DFT results

With HSE06 (relaxed in HSE06), we obtain for O<sub>2</sub> as a molecular interstitial in an amorphous InGaZnO<sub>4</sub> model obtained by cooling at 3 K ps⁻¹ (vs. gas-phase O<sub>2</sub>, Fermi level set to the CB edge, site by a void, relaxed structure for q = 0: triplet O<sub>2</sub>, zero metal coordination on each O) (remark: a learned potential made the glass; not checked against measurements, and a related check on crystals missed; without dispersion; one site in one model) an E<sub>f</sub> (q = 0) of 1.30 eV, an E<sub>f</sub> (q = -1) of 0.56 eV and an E<sub>f</sub> (q = -2) of 0.15 eV. With DFT (r2SCAN), we obtain for a free-standing wire, 0.57 nm across and running along [111], of cubic Ir (iridium) (space group #225) (12 atoms per unit cell) (remark: magnetic here, unlike the bulk, perhaps spuriously) a mean change in bond length after relaxation, relative to the as-cut structure of -3.0 % and a maximum wire width measured from nucleus to nucleus of 4.2 Å. Calculations on gaseous pyrimidine with ωB97M-V//ωB97X-D3(BJ) yield an E(cation, rearranged minimum) − E(cation, neutral geometry) of -0.60 eV. With DFT (r2SCAN), we obtain for a H interstitial defect (H<sub>i</sub>) in cubic W (tungsten) (space group #223) (most favorable position, H 4-fold coordinated by W) (remark: rough, from a coarse k-mesh) a relaxation volume of 2.2 Å3. With HSE06 on r2SCAN+rVV10 geometries, we obtain for Zn-Ti co-doped h-BN-like AlN (8.33% Zn, 8.33% Ti of cation sites), constrained to be planar (relaxed lattice parameters and positions (zero stress), one Al<sub>40</sub>Zn<sub>4</sub>Ti<sub>4</sub>N<sub>48</sub> SQS, no configurational averaging) (remark: not checked against measurements) a highest occupied level relative to that of the wurtzite phase, aligned at the anions of 0.62 eV and a CBM relative to wurtzite CBM (aligned at the anions) of 0.21 eV. Calculations on sphalerite-type GaN with Zn and Ti occupying 12.5% and 12.5% of the cation sublattice, respectively (relaxed lattice parameters and positions (zero stress), one Ga<sub>36</sub>Zn<sub>6</sub>Ti<sub>6</sub>N<sub>48</sub> SQS, no configurational averaging) with DFT (r2SCAN) (remark: not checked against measurements) yield a lattice parameter a of 4.522 Å. With r2SCAN + SOC, we obtain for orthorhombic ZrTi<sub>2</sub>O (space group #65) (r2SCAN-optimized geometry with lattice parameters c < a < b) an areal ballistic conductance for transport normal to the (001) plane of 0.360 ×10¹⁵ S/m², an areal ballistic conductance for transport normal to the (100) plane of 0.593 ×10¹⁵ S/m², an areal ballistic conductance for transport normal to the (010) plane of 0.525 ×10¹⁵ S/m², an areal ballistic conductance for transport normal to the (110) plane of 0.579 ×10¹⁵ S/m², an areal ballistic conductance for transport normal to the (101) plane of 0.468 ×10¹⁵ S/m² and an areal ballistic conductance for transport normal to the (011) plane of 0.398 ×10¹⁵ S/m². Calculations on H<sub>2</sub>S adsorbed at the bare (001) face of β-Mo<sub>2</sub>N (intact molecule, surface coverage 0.69 nm^-2) with r2SCAN+rVV10 (remark: the surface is metastable, as it has a lower form; at best metastable, as a reacted form is lower in r2SCAN+rVV10; a bond of the surface opens) yield a deformation energy of the substrate of 0.14 eV, a deformation energy of the adsorbate of 0.01 eV, an interaction energy of adsorbate and substrate frozen in their adsorbed geometries of -1.19 eV, a non-local dispersion part of the adsorption energy of -0.19 eV, a change in zero-point energy upon adsorption of 0.08 eV and a largest harmonic wavenumber of the adsorbed species of 2614 1/cm. With HSE06 ΔSCF on r2SCAN geometries, we obtain for As incorporated on the Ge sublattice (As<sub>Ge</sub>) in rutile germanium dioxide (space group #136) (charge +1, atom: O with 1 As at 1.83 Å and 2 Ge at 1.91 to 1.97 Å, 1.8 Å from the defect) (remark: such values missed their lab check) an O 1s BE shift vs. pristine crystal of 0.74 eV. With PBE0-D3(BJ)/SMD//B3LYP-D4 with 12 explicit outer waters, we obtain for the aqueous conversion of Ge(H<sub>3</sub>SiO<sub>4</sub>)(OH)<sub>3</sub> and H<sub>2</sub>O into the Ge(H<sub>3</sub>SiO<sub>4</sub>)(OH)<sub>4</sub>⁻ anion and H⁺ (ligand, in any protonation state: silicate) (remark: the same calculation in ωB97M-V/SMD missed its lab check; the method's mean absolute error on like measurements is 2.2 log units) a negative base-10 logarithm of the acid dissociation constant at 25 °C of 9.4. Calculations on the gas-phase reaction AlMe2Cl(OMe2) → AlMe2Cl + Me2O with a collision-limit estimate on r2SCAN-D4//PBE0-D3(BJ) (remark: not checked against measurements) yield an upper bound on log10(k∞/s⁻¹) at 200 °C of 7.7, an upper bound on log10(k∞/s⁻¹) at 300 °C of 9.5 and an upper bound on log10(k∞/s⁻¹) at 400 °C of 10.8. With ωB97X-D3(BJ), we obtain for gaseous OH (name: hydroxyl radical) a r(O-H) of 0.975 Å. With DFT (r2SCAN), we obtain for In incorporated on the Y sublattice (In<sub>Y</sub>) in cubic yttrium oxide (space group #206) (8a site, CN = 6 (O), d<sub>avg</sub> = 2.28 Å) an indium Bader net charge at a total defect charge of 0 of 1.94 e and an indium Bader net charge at a total defect charge of -2 of 0.76 e. With B2GP-PLYP-D3(BJ)//ωB97X-D3(BJ), we obtain for the gas-phase dissociative ionization e⁻ + Si(CH2tBu)(OMe)3 → Si(OMe)3 + CH2tBu⁺ (rearranged) + 2 e⁻ (remark: not checked against measurements) a thermochemical threshold at 0 K of 10.41 eV. Calculations on benzenethiol adsorbed on methylated amorphous SiO<sub>2</sub> with 2.8 Si-CH<sub>3</sub>/nm² and 1.4 OH/nm² (model of SiOCH) (supercell area 1.45 nm², p<sub>gas</sub> = 10 Pa) with transition-state theory on optB88-vdW//r2SCAN+rVV10 (remark: not checked against measurements; one patch of a glass that a learned potential made; the slab may have a lower form) yield a log10 θ<sub>eq</sub> of the intact molecule at 250 °C, neglecting reactions of -3.9. With scalar-relativistic r2SCAN, we obtain for an isolated system of one neutral phosphorus atom and one neutral rhodium atom (most stable electronic state found within the spin-unrestricted approach) a ⟨S²⟩ at 0.5 Å of 2.01, a ⟨S²⟩ at 0.6 Å of 0.00, a ⟨S²⟩ at 0.7 Å of 2.01, a ⟨S²⟩ at 0.8 Å of 2.02, a ⟨S²⟩ at 0.9 Å of 2.03 and a ⟨S²⟩ at 1 Å of 2.02. With DFT (r2SCAN), we obtain for the Li–O complex (Li<sub>Ga</sub>–O<sub>N</sub>) in wurtzite gallium nitride (lowest-energy configuration for each charge state) (remark: not checked against measurements) a V<sub>rel</sub> (q = -1, E<sub>F</sub> = VBM) of 0.0 Å3, a trace of the relaxation volume tensor for q = -1, E<sub>F</sub> at the CBM of -5.7 Å3, a formation energy shift per percent of tensile biaxial (001) strain, q = -1, at E<sub>F</sub> = E<sub>V</sub> of 14 meV/%, a strain derivative of the defect formation energy for uniaxial stress along [100] (tensile strain positive), charge state -1, E<sub>F</sub> at the VBM, minimum over defect orientations of 3 meV/% and a strain coefficient of the formation energy (tension positive) for uniaxial loading along [100] with free lateral relaxation, most positive over orientations, charge -1, Fermi level at E<sub>V</sub> of 9 meV/%. With RPBE//r2SCAN+rVV10, we obtain for a neutral Be atom on Ga's site in H-covered GaN(0001) (H on three top atoms in four, 1.05 nm² cell) (remark: r2SCAN+rVV10 missed its lab check; the polar slab has an unscreened field) a segregation energy from the fifth atomic layer to the top atomic layer (a covered site) (negative if favourable) of 0.30 eV, a segregation energy from the fifth atomic layer to the top atomic layer (a threefold site) (negative if favourable) of -0.59 eV and a segregation energy, E(atomic layer 3) − E(atomic layer 5) of -0.05 eV. Calculations on substitutional Cl on the O site in amorphous In-Ga-O (In:Ga = 2:1) (O site originally coordinated by Ga (1.90 Å) and three In (2.14, 2.20, 2.43 Å), E<sub>F</sub> at the CBM, referenced to ½Cl<sub>2</sub> and ½O<sub>2</sub>) with hybrid DFT (HSE06) (remark: a learned potential made the glass; not checked against measurements; one site in one model) yield an E<sub>f</sub> (q = +1) of 2.35 eV. With HISS, we obtain for interstitial H near the interface of amorphous Al2O3 on amorphous SiO2 (4.9 Å into the amorphous Al2O3 from interface 2, bonded to 1 O at charge +1, bonded to 2 Al at charge -1) (remark: one site in one model; a metastable level in HSE06; includes a wider rearrangement of the stack; the H stays a proton, with its electrons on the stack's own atoms; not converged with the cell's size; the same calculation in HSE06 missed its lab check) a defect level (0/-1) above E<sub>V</sub> of a-Al<sub>2</sub>O<sub>3</sub> of 2.57 eV. With LAK on r2SCAN geometries, we obtain for an O atom (bonded to 3 Ga; 2.53 Å from the defect) at interstitial H (charge -1; as H on metal; nearest metals In at 2.0 Å, Ga at 2.1 Å, In at 2.2 Å, Ga at 2.6 Å and Ga at 3.0 Å) in amorphous mixed oxide of indium, gallium and zinc in the atomic proportions 2:2:1 (remark: such values missed their lab check; a learned potential made the glass; usually not the lowest form at this charge) a C_Q (e²qQ/h) of ¹⁷O of 5.92 MHz. With transition-state theory on optB88-vdW//r2SCAN+rVV10, we obtain for tricarbonyl(cycloheptatriene)molybdenum adsorbed on Cu<sub>2</sub>O(100) with 5.6×10¹⁴ cm⁻² bridging OH (copper native oxide model) (1.43 nm² supercell) (remark: not checked against measurements) an Arrhenius activation energy of molecular desorption at 250 °C of 0.88 eV, a common logarithm of k<sub>des</sub> in s⁻¹ for the molecularly adsorbed species leaving intact at 150 °C of 7.5, a common logarithm of k<sub>des</sub> in s⁻¹ for the molecularly adsorbed species leaving intact at 250 °C of 9.5, a common logarithm of k<sub>des</sub> in s⁻¹ for the molecularly adsorbed species leaving intact at 350 °C of 10.9 and a common logarithm of k<sub>des</sub> in s⁻¹ for the molecularly adsorbed species leaving intact at 450 °C of 11.8. Calculations on free-standing monolayer h-BN with a four-atom hole (one N and its three neighbours) whose 6 rim atoms are replaced by O (in-plane supercell, number of atoms = 68) with HSE06+rVV10 on r2SCAN+rVV10 geometries yield an E<sub>HOMO</sub> vs. vacuum of -6.80 eV and an energy of the lowest unoccupied state referenced to the vacuum level of -1.04 eV. With rev-vdW-DF2 with HSE06 band edges, we obtain for a Pt interstitial defect (Pt<sub>i</sub>) in cubic diamond (carbon) (atoms exchanged with reservoirs of the pure elements) (remark: a lower state may be missing; not converged with the cell's size; not checked against measurements) a defect formation energy with E<sub>F</sub> halfway between the VBM and CBM of 22.94 eV and a ground-state defect charge for E<sub>F</sub> − E<sub>V</sub> = E<sub>g</sub>/2 of 0.00 e.